r²SCAN+rVV10 predicts that a-Si-C (38 at.% C, balance Si, 2.555 g/cc) (remark: a learned potential made the glass) has a harmonic specific heat at 500 K of 0.960 J/(g K) and a harmonic specific heat at 600 K of 1.01 J/(g K). r²SCAN+rVV10 gives a-Hf₀.₆₄Ti₀.₃₆Ox (remark: a learned potential made the glass) a harmonic specific heat at 500 K of 0.406 J/(g K) and a harmonic specific heat at 600 K of 0.420 J/(g K). r²SCAN+rVV10 predicts that a-Te₀.₄Si₀.₃₆As₀.₂₄ (remark: a learned potential made the glass) has a harmonic specific heat at 500 K of 0.304 J/(g K) and a harmonic specific heat at 600 K of 0.307 J/(g K). DFT (r2SCAN) predicts that Co₀.₇₅Ti₀.₁₄B₀.₁₁ metallic glass (remark: a learned potential made the glass) has a harmonic specific heat at 500 K of 0.457 J/(g K) and a harmonic specific heat at 600 K of 0.463 J/(g K).